First-principles data

| crystal | space group | system | theory | remark | result |
|---|---|---|---|---|---|
| Ca2Ga2SiO6(OH)2 | I-42m | holes | r2SCAN with spin–orbit coupling | The holes are so heavy that they may hop rather than move in bands, which the calculation assumes | thermopower at 600 K for a doping level of 1e+18 cm⁻³ 823 uV/K; thermopower at 600 K for a doping level of 1e+19 cm⁻³ 625 uV/K; thermopower at 600 K for a doping level of 1e+20 cm⁻³ 426 uV/K; thermopower at 600 K for a doping level of 1e+21 cm⁻³ 225 uV/K |
| geikielite (TiMgO3) | R-3 | O 1s core level, reference: IrO2, in space group 136 | r²SCAN | - | core-level binding energy referenced to the VBM 527.53 eV; XPS binding energy shift -2.47 eV; initial-state component of the XPS chemical shift -4.03 eV; final-state screening contribution to the chemical shift 1.56 eV |
| AlGeSe | R-3m | holes | r2SCAN with spin–orbit coupling | The undoped crystal's own electrons and holes change the coefficient by 10 μV/K or more up to 10¹⁸ per cm³ at 900 K, and the second set's often at heavier doping and lower temperature too. Those values hang on the gap, and on giving electrons and holes the same relaxation time. r2SCAN usually makes a gap too narrow. HSE06 gives these bands a gap of 1.27 eV | thermopower at 900 K for a doping level of 1e+18 cm⁻³ 515 uV/K; thermopower at 900 K for a doping level of 1e+19 cm⁻³ 364 uV/K; thermopower at 900 K for a doping level of 1e+20 cm⁻³ 187 uV/K; thermopower at 900 K for a doping level of 1e+21 cm⁻³ 58 uV/K |
| Al2Se2S | C2/m | at 600 kelvin | r2SCAN+rVV10 | - | lattice thermal conductivity along the b axis 3.8 W/(m K) |
| BaCoPO4F | P2_12_12_1 | - | HSE | - | optical dielectric constant 2.91; index of refraction 1.71; refractive index anisotropy (Δn) 0.014; below-gap reflectance 0.068; high-frequency polarizability α∞ 9.84 Å³ per formula unit |
| SmOBr | P4/nmm | electrons | HSE | - | thermopower at 900 K for a doping level of 1e+18 cm⁻³ -680 uV/K; thermopower at 900 K for a doping level of 1e+19 cm⁻³ -484 uV/K; thermopower at 900 K for a doping level of 1e+20 cm⁻³ -304 uV/K; thermopower at 900 K for a doping level of 1e+21 cm⁻³ -184 uV/K |
| Sn3As4 | P-43m | - | HSE06 with spin–orbit coupling | - | intrinsic Seebeck coefficient at 600 K -346 uV/K; intrinsic Seebeck coefficient at 900 K -220 uV/K |
| gamma-MnS | P63mc | - | r2SCAN and HSE06 | signs depend on the cell's orientation | piezo coefficient d15 -6.7 pC/N; piezo coefficient d31 -3.5 pC/N; piezo coefficient d33 6.0 pC/N |
| α-KHF2 | I4/mcm | - | r²SCAN | - | K root mean square displacement (1D RMSD) at 298 K 0.136 angstrom; H root mean square displacement (1D RMSD) at 298 K 0.167 angstrom; F root mean square displacement (1D RMSD) at 298 K 0.151 angstrom |
| AlIrTiMg | F-43m | - | r²SCAN | signs depend on the cell's orientation | lattice-mediated part of the Pockels coefficient r41 0.03 pm/V |
| ZnAs2O4 | P21/c | at 300 K | r2SCAN+rVV10 | - | frequency ω at which the normalized cumulative κL reaches 50% 48 cm⁻¹; frequency ω at which the normalized cumulative κL reaches 90% 123 cm⁻¹ |
| Mo2Sr3N6 | Imm2 | - | r²SCAN | - | highest polar LO phonon frequency 921 cm⁻¹ |
| RbBrO3 | R3m | - | r²SCAN | - | powder SHG coefficient 1.98 pm/V; max. d_SHG (all polarizations parallel) 2.56 pm/V; Miller coefficient 0.380 pm/V |
| C | Fd-3m | electrons | r2SCAN with spin–orbit coupling | - | maximum power factor divided by relaxation time at 300 K 23 ×10¹⁰ W/(m K² s); maximum power factor divided by relaxation time at 600 K 63 ×10¹⁰ W/(m K² s); maximum power factor divided by relaxation time at 900 K 110 ×10¹⁰ W/(m K² s) |
| BaTeS3 | Pnma | - | r2SCAN+rVV10 | - | mean linear CTE at 300 K 20.0 ppm/K; full-QHA average linear expansion coefficient α at 300 K 23.0 ppm/K; mode-averaged Grüneisen parameter ⟨γ⟩ at T = 300 K 1.34; rate of pressure rise with temperature at constant volume at 300 K 1.8 MPa/K; volumetric expansion from zero-point vibrations relative to the static lattice 0.44 % of volume; mean atomic volume Vat (T = 300 K) 28.76 Å^3/atom |
| PrCuS2 | P21/c | - | r²SCAN | - | Pr root mean square displacement (1D RMSD) at 0 K 0.035 angstrom; Cu root mean square displacement (1D RMSD) at 0 K 0.054 angstrom; S root mean square displacement (1D RMSD) at 0 K 0.050 angstrom |